{"compound": "Sr4CaCdN2Bi2", "space_group": "P4/mmm, no. 123", "method": "BEEF-vdW", "bulk elastic modulus [GPa]": 44}
{"compound": "CsRb2Au3Sb2", "space_group": "C2/m, no. 12", "method": "PET-MAD-S 1.6 (machine-learned potential)", "volume [A^3/atom]": 34.1}
{"compound": "K2NaCrH6", "space_group": "Fm-3m, no. 225", "system": "(110) surface, slab thickness = 5.7 Å", "method": "MACE-MPA-0+D3(BJ) (machine-learned potential)", "E_surf [J/m²]": 0.68}
{"compound": "Sc2VFeO6", "space_group": "P21/c", "method": "MACE-MPA-0 (machine-learned potential)", "aggregate shear-wave velocity VS [km s⁻¹]": 3.673, "θD from elastic constants [K]": 554.7}
{"compound": "Co2Ag5Al", "space_group": "P4mm, no. 99", "method": "MACE-MPA-0 (machine-learned potential)", "Hill shear modulus [GPa]": 40.08, "E_Hill [GPa]": 106.3, "highest phonon frequency at q = 0 for the cell used in the calculation [cm⁻¹]": 262.4, "Poisson's ratio νH in the Hill approximation": 0.326, "polycrystalline longitudinal sound velocity [km s⁻¹]": 4.134, "aggregate shear-wave velocity VS [km s⁻¹]": 2.100}
{"compound": "FrNa2Bi", "space_group": "Pmmn, no. 59", "system": "(010) surface, slab thickness = 7.6 Å", "method": "PBEsol", "ionisation energy [eV]": 2.79}
{"compound": "Ti2V10Cr3Mo", "space_group": "Pmmm, no. 47", "method": "HISS", "computed band gap [eV]": 0.00}
{"compound": "Ti4Al", "space_group": "C2/c, no. 15", "system": "Sn replacing Al, 1 out of 6", "method": "r2SCAN", "unit-cell edge length a [Å]": 7.172, "unit-cell parameter b [Å]": 13.34, "lattice constant c [Å]": 4.481, "average distance from the impurity site to the 13 nearest atoms [Å]": 2.980, "relative change in mean atomic volume [%]": 1.060}